Simulation summary

We ran r²SCAN on FeCo₅Ga₄ (R-3m, no. 166) and found that its density is 9.01 g/cm³, its energy relative to competing phases is 13 meV per atom, its cohesive energy is 4.17 eV per atom and its electronic density of states at the Fermi level N(E_F) is 0.29 per eV per atom.
We ran r²SCAN on La₈Ge₅As (I-4, no. 82) and found that its density is 6.27 g/cm³, its energy relative to competing phases is 6 meV per atom, its cohesive energy is 4.91 eV per atom and its electronic density of states at the Fermi level N(E_F) is 0.80 per eV per atom.
When Mg2Cd3TeS4 (I-4m2) is calculated with r2SCAN+rVV10, the density is 4.16 g/cm³, the energy relative to competing phases is 51 meV per atom and the cohesive energy is 3.29 eV per atom.
When Ga2SiTe (I-42d) is calculated with r²SCAN, the density is 4.75 g/cm³, the energy relative to competing phases is 25 meV per atom and the cohesive energy is 3.35 eV per atom.
When HfIrSi (Pnma) is calculated with r²SCAN, the density is 14.07 g/cm³, the energy relative to competing phases is -116 meV per atom, the cohesive energy is 7.21 eV per atom and the electronic density of states at the Fermi level N(E_F) is 0.58 per eV per atom.
We ran r²SCAN on BaAu9Zn3 (C2/m) and found that its density is 14.42 g/cm³, its energy relative to competing phases is 33 meV per atom, its cohesive energy is 3.16 eV per atom and its electronic density of states at the Fermi level N(E_F) is 0.28 per eV per atom.
When YZnPO (R-3m, no. 166) is calculated with r2SCAN+rVV10, the density is 5.14 g/cm³, the energy relative to competing phases is -48 meV per atom and the cohesive energy is 5.22 eV per atom.
We ran r²SCAN on Y₃ZnS₂ (Cmcm, no. 63) and found that its density is 5.00 g/cm³, its energy relative to competing phases is 10 meV per atom, its cohesive energy is 4.93 eV per atom and its electronic density of states at the Fermi level N(E_F) is 0.54 per eV per atom.